Computed values

## HfS2 (P2_1/m, #11)
r²SCAN results
electron polaron coupling constant α: 0.719
conduction-band polaron binding energy: 28 meV
m*_pol (electron): 0.49 m₀
Fröhlich α (holes): 0.831
hole polaron stabilization energy: 33 meV
m* (hole polaron): 0.80 m₀

## LuRhO3 perovskite
r²SCAN results
electron polaron coupling constant α: 2.51
conduction-band polaron binding energy: 105 meV
m*_pol (electron): 5.8 m₀
mean polar LO phonon energy: 41 meV

## ordered Mg0.5Hg0.5O (R-3m, #166)
r²SCAN results
electron polaron coupling constant α: 0.847
conduction-band polaron binding energy: 58 meV
m*_pol (electron): 0.54 m₀
Fröhlich α (holes): 1.75
hole polaron stabilization energy: 119 meV
m* (hole polaron): 3.3 m₀

## KSnAs (P6_3mc, #186)
r2SCAN+rVV10 and r2SCAN results
electron polaron coupling constant α: 0.223
conduction-band polaron binding energy: 4.7 meV
m*_pol (electron): 0.11 m₀
Fröhlich α (holes): 0.457
hole polaron stabilization energy: 9.8 meV
m* (hole polaron): 0.44 m₀

## double perovskite Ba2DySbO6
r²SCAN results
electron polaron coupling constant α: 2.11
conduction-band polaron binding energy: 119 meV
m*_pol (electron): 0.60 m₀
Fröhlich α (holes): 4.80
hole polaron stabilization energy: 283 meV
m* (hole polaron): 8.5 m₀

## Sr2MgSnO5 (Cmc2_1, #36)
r²SCAN results
electron polaron coupling constant α: 1.89
conduction-band polaron binding energy: 113 meV
m*_pol (electron): 0.51 m₀
Fröhlich α (holes): 5.19
hole polaron stabilization energy: 331 meV
mean polar LO phonon energy: 59 meV

## TiS3 (Cmcm, #63)
r2SCAN+rVV10 and r2SCAN results
electron polaron coupling constant α: 0.435
conduction-band polaron binding energy: 18 meV
m*_pol (electron): 0.94 m₀
Fröhlich α (holes): 0.401
hole polaron stabilization energy: 16 meV
m* (hole polaron): 0.75 m₀

## RuAsP (Pmn2_1, #31)
r²SCAN results
electron polaron coupling constant α: 0.329
conduction-band polaron binding energy: 13 meV
m*_pol (electron): 0.77 m₀
Fröhlich α (holes): 0.367
hole polaron stabilization energy: 15 meV
m* (hole polaron): 0.94 m₀

## Ge3TeSe2 (P3m1, #156)
r2SCAN+rVV10 and r2SCAN results
electron polaron coupling constant α: 0.309
conduction-band polaron binding energy: 6.5 meV
Fröhlich α (holes): 0.281
hole polaron stabilization energy: 5.8 meV
m* (hole polaron): 0.28 m₀
mean polar LO phonon energy: 21 meV

## beta-SiB3
r²SCAN results
electron polaron coupling constant α: 0.164
conduction-band polaron binding energy: 7.1 meV
m*_pol (electron): 0.49 m₀
Fröhlich α (holes): 0.182
hole polaron stabilization energy: 8.0 meV
m* (hole polaron): 0.69 m₀

## Sr2ZnAsP (Cmc2_1, #36)
r2SCAN+rVV10 and r2SCAN results
electron polaron coupling constant α: 0.597
conduction-band polaron binding energy: 15 meV
m*_pol (electron): 0.21 m₀
Fröhlich α (holes): 0.929
hole polaron stabilization energy: 24 meV
m* (hole polaron): 0.41 m₀

## Ba3Ta6Si4O26 (P-62m)
r²SCAN results
electron polaron coupling constant α: 5.45
conduction-band polaron binding energy: 388 meV
mean polar LO phonon energy: 66 meV

## Ga2Te5 (I4/m)
r2SCAN+rVV10 and r2SCAN results
electron polaron coupling constant α: 0.366
conduction-band polaron binding energy: 6.8 meV
m*_pol (electron): 0.21 m₀
mean polar LO phonon energy: 19 meV

## DyTiO3Cl (C2/m, #12)
r²SCAN results
electron polaron coupling constant α: 7.78
mean polar LO phonon energy: 65 meV

## BaSn2O3 (C2, #5)
r²SCAN results
electron polaron coupling constant α: 2.78
conduction-band polaron binding energy: 91 meV
m*_pol (electron): 1.6 m₀
Fröhlich α (holes): 4.90
hole polaron stabilization energy: 171 meV
mean polar LO phonon energy: 32 meV

## La2Cu2O2TeSe (P4mm, #99)
r²SCAN results
electron polaron coupling constant α: 1.32
conduction-band polaron binding energy: 47 meV
m*_pol (electron): 0.71 m₀
Fröhlich α (holes): 1.52
hole polaron stabilization energy: 54 meV
m* (hole polaron): 0.92 m₀

## Ca2HfO4 (Pbca)
r²SCAN results
electron polaron coupling constant α: 2.93
conduction-band polaron binding energy: 216 meV
m*_pol (electron): 1.8 m₀
mean polar LO phonon energy: 71 meV

## La4O4S3 (Amm2)
r²SCAN results
electron polaron coupling constant α: 2.01
conduction-band polaron binding energy: 95 meV
m*_pol (electron): 0.88 m₀
Fröhlich α (holes): 3.35
hole polaron stabilization energy: 157 meV
mean polar LO phonon energy: 45 meV

## BaZn(BO3)F (P-6, #174)
r²SCAN results
electron polaron coupling constant α: 3.06
conduction-band polaron binding energy: 151 meV
m*_pol (electron): 0.96 m₀
Fröhlich α (holes): 6.61
mean polar LO phonon energy: 47 meV

## BeAl2SiN4 (I-42m, #121)
r²SCAN results
electron polaron coupling constant α: 0.796
conduction-band polaron binding energy: 93 meV
m*_pol (electron): 0.44 m₀
Fröhlich α (holes): 2.01
hole polaron stabilization energy: 238 meV
m* (hole polaron): 2.3 m₀

## cryolite-type Na3GaF6
r²SCAN results
electron polaron coupling constant α: 5.26
conduction-band polaron binding energy: 240 meV
m*_pol (electron): 2.6 m₀
Fröhlich α (holes): 29.1
mean polar LO phonon energy: 42 meV

## anti-PbCl2-type Rb2S
r2SCAN+rVV10 and r2SCAN results
electron polaron coupling constant α: 2.40
conduction-band polaron binding energy: 58 meV
m*_pol (electron): 0.50 m₀
Fröhlich α (holes): 6.10
mean polar LO phonon energy: 23 meV

## NaZnAs (P4/nmm, #129)
r²SCAN results
electron polaron coupling constant α: 0.654
conduction-band polaron binding energy: 17 meV
m*_pol (electron): 0.28 m₀
Fröhlich α (holes): 0.853
hole polaron stabilization energy: 22 meV
m* (hole polaron): 0.42 m₀

## Li2GeO3 (Cmc2_1, #36)
r²SCAN results
electron polaron coupling constant α: 1.83
conduction-band polaron binding energy: 155 meV
m*_pol (electron): 0.76 m₀
Fröhlich α (holes): 4.72
hole polaron stabilization energy: 419 meV
m* (hole polaron): 16 m₀

## Sr5Cu2O8 (I4/mmm, #139)
r²SCAN results
electron polaron coupling constant α: 2.51
conduction-band polaron binding energy: 118 meV
m*_pol (electron): 1.3 m₀
Fröhlich α (holes): 3.41
hole polaron stabilization energy: 163 meV
m* (hole polaron): 3.6 m₀

## ZnN2H4Te (P2_1, #4)
r2SCAN+rVV10 and r2SCAN results
electron polaron coupling constant α: 0.895
conduction-band polaron binding energy: 32 meV
m*_pol (electron): 0.63 m₀
mean polar LO phonon energy: 35 meV

## Te2SO7 (Pmn21)
r2SCAN+rVV10 and r2SCAN results
electron polaron coupling constant α: 3.02
conduction-band polaron binding energy: 162 meV
m*_pol (electron): 1.6 m₀
Fröhlich α (holes): 4.85
hole polaron stabilization energy: 272 meV
m* (hole polaron): 9.5 m₀

## InSiTe (R-3m)
r2SCAN+rVV10 and r2SCAN results
electron polaron coupling constant α: 0.149
conduction-band polaron binding energy: 3.0 meV
m*_pol (electron): 0.14 m₀
Fröhlich α (holes): 0.260
hole polaron stabilization energy: 5.2 meV
m* (hole polaron): 0.25 m₀

## Ba3GaN3 (P63/m)
r²SCAN results
electron polaron coupling constant α: 0.991
conduction-band polaron binding energy: 41 meV
m*_pol (electron): 0.32 m₀
mean polar LO phonon energy: 41 meV

## layered antiperovskite Li7O2Br3 (I4/mmm)
r²SCAN results
electron polaron coupling constant α: 2.59
conduction-band polaron binding energy: 136 meV
m*_pol (electron): 0.79 m₀
mean polar LO phonon energy: 51 meV

## SbAsSe3 (Pnma, #62)
r2SCAN+rVV10 and r2SCAN results
electron polaron coupling constant α: 0.509
conduction-band polaron binding energy: 10 meV
m*_pol (electron): 0.18 m₀
mean polar LO phonon energy: 20 meV

## Sr3La4O9 (Cc)
r²SCAN results
electron polaron coupling constant α: 5.16
conduction-band polaron binding energy: 305 meV
m*_pol (electron): 11 m₀
Fröhlich α (holes): 6.45
mean polar LO phonon energy: 55 meV